r²SCAN+rVV10 run on amorphous SiO₂ with a surface F density of 4.1 nm⁻², full inhibitor layer of (dimethylamino)trimethylsilane (bound by SiMe3(NMe2) → SiC3H9* + C2H6N*, opening a bond of the surface), in-plane cell area 1.45 nm², areal density of 0.7 molecules/nm² (remark: one more molecule would fit; one patch of a glass that a learned potential made; sensitive to the site; the slab has a lower form; this layer may not form) finished: average length of the Si–O bonds anchoring the molecules to the surface = 1.66 Å, average Bader charge on each molecule's largest adsorbed fragment = 0.90 e, change in surface dipole moment per simulation cell from the uninhibited surface (positive when its positive end faces outward) = 0.44 e Å